DFT results

With DFT (r2SCAN), we obtain for Ga8Cu2Ni (space group C2/m) an average Bader charge of Ni of -0.56 e, an average Bader charge of Cu of -0.35 e and an average Bader charge of Ga of 0.16 e. Calculations on HfCrMn (space group Pm) with DFT (r2SCAN) yield an average Bader charge of Hf of 1.15 e, an average Bader charge of Cr of -0.46 e and an average Bader charge of Mn of -0.70 e. Calculations on Zn16AgHf2 (space group R3m) with DFT (r2SCAN) yield an average Bader charge of Hf of 1.48 e, an average Bader charge of Ag of -0.50 e and an average Bader charge of Zn of -0.15 e. With DFT (r2SCAN), we obtain for Ga3Mo2V4C3 (space group C2/c) an average Bader charge of V of 1.22 e, an average Bader charge of Mo of 0.83 e, an average Bader charge of Ga of -0.51 e and an average Bader charge of C of -1.68 e. Calculations on MgBi6Ba3Se13 (space group P21/m) with r2SCAN+rVV10 yield an average Bader charge of Ba of 1.46 e, an average Bader charge of Bi of 1.13 e, an average Bader charge of Mg of 1.68 e and an average Bader charge of Se of -0.99 e. Calculations on Mn3NdBa4O12 (space group R-3m) with r2SCAN+U yield an average Bader charge of Ba of 1.61 e, an average Bader charge of Nd of 2.17 e, an average Bader charge of Mn of 1.97 e and an average Bader charge of O of -1.21 e. Calculations on SnSrCs2Cl6 (space group Fm-3m) with r2SCAN+rVV10 yield an average Bader charge of Cs of 0.90 e, an average Bader charge of Sr of 1.60 e, an average Bader charge of Sn of 1.37 e and an average Bader charge of Cl of -0.79 e. Calculations on GaPtMn2 (space group P4/mmm) with DFT (r2SCAN) yield an average Bader charge of Mn of 0.68 e, an average Bader charge of Pt of -1.44 e and an average Bader charge of Ga of 0.09 e.